low-density amorphous InGaZnO4 (5.24 g/cm³), In atom (bonded to 4 O; 3.84 Å from the defect) at an O vacancy holding two H (charge 0; as two H on metals; the missing O was bonded to 2 Ga and 1 Zn; nearest metals Ga at 1.9 Å, Zn at 2.1 Å, Ga at 2.2 Å, In at 3.4 Å and Ga at 3.7 Å) by LAK on r²SCAN geometries (remark: such values missed their lab check, which had only other elements; a learned potential made the glass) → ¹¹⁵In C_Q 344 MHz